Computed values

Q: What does DFT (PBE) give for a neutral Sr vacancy in cubic SrTiO3 (Pm-3m) (35-atom cell, from the pure elements)?
A: The E_form is 8.28 eV.

Task: estimate the rev-vdW-DF2 result for B2CTe (P3m1, #156).
Answer: cell volume per atom 12.7 Å^3/atom